According to DD-PBE0 on HSE06 geometries, the gold-manganese pair (Au_Si–Mn_i) in diamond cubic silicon in Fd-3m (charge 0, spin 2, about Cs symmetry, nucleus: Si with 4 Si at 2.32 to 2.36 Å, 4.83 Å from the atom with the most spin) (remark: sensitive to the k-mesh) has an integrated spin magnetization in the atom's Voronoi volume of 0.044 electrons.
At the r2SCAN on HSE06 geometries level, a rhodium atom occupying a hafnium lattice site in ordered Hf0.5Zr0.5O2 in Pc (polar orthorhombic phase, Hf and Zr in alternate (001) planes, charge 0, spin 1/2, about C1 symmetry, nucleus: Zr with 7 O at 2.08 to 2.30 Å, 3.65 Å from the atom with the most spin) shows an integrated spin magnetization in the atom's Voronoi volume of 0.003 electrons.
At the r2SCAN on HSE06 geometries level, a silver atom occupying a silicon lattice site in β-silicon carbide (3C polytype, charge 0, spin 3/2, about Td symmetry, nucleus: Si with 4 C at 1.85 to 1.89 Å, 3.12 Å from the atom with the most spin, mean of 12 alike) shows an integrated spin magnetization in the atom's Voronoi volume of 0.010 electrons.
At the PBEsol on HSE06 geometries level, Sn on Hf's site next to interstitial Cu in monoclinic HfO2 in P21/c (charge +2, spin 1/2, about C1 symmetry, nucleus: Hf with 7 O at 2.04 to 2.23 Å and 1 Cu at 2.56 Å, 2.56 Å from the atom with the most spin) shows an integrated spin magnetization in the atom's Voronoi volume of -0.005 electrons.
At the r2SCAN on HSE06 geometries level, the silicon-zinc pair (Si_As–Zn_Ga) in cubic gallium(III) arsenide (charge -1, spin 1/2, about C3v symmetry, nucleus: Ga with 4 As at 2.45 to 2.46 Å, 6.18 Å from the atom with the most spin, mean of 3 alike) shows an integrated spin magnetization in the atom's Voronoi volume of 0.016 electrons.
According to DD-PBE0 on HSE06 geometries, an osmium atom occupying an aluminum lattice site in alpha-aluminium oxide in R-3c (charge +2, spin 3/2, about C3 symmetry, nucleus: Os with 6 O at 1.91 to 1.96 Å, part of the defect and with the most spin) has an integrated spin magnetization in the atom's Voronoi volume of 2.115 electrons.